Calculated properties

hybrid DFT (HSE06) gives V_O defect in the interface region of a-Al<sub>2</sub>O<sub>3</sub> on a-SiO<sub>2</sub> (layer: amorphous SiO<sub>2</sub>, distance from interface 1: 1.7 Å, bonded atoms: 2 Si) (remark: one site in one model; not converged with the cell's size; this method missed its lab check) a thermodynamic charge-state transition energy (+2/0) measured from the valence band top of amorphous Al<sub>2</sub>O<sub>3</sub> of 2.71 eV, a thermodynamic transition level (+2/0), energy below the conduction band minimum of amorphous Al<sub>2</sub>O<sub>3</sub> of 2.73 eV, a thermodynamic charge-state transition energy (+2/0) measured from the valence band top of amorphous SiO<sub>2</sub> of 3.23 eV and a thermodynamic transition level (+2/0), energy below the conduction band minimum of amorphous SiO<sub>2</sub> of 4.24 eV.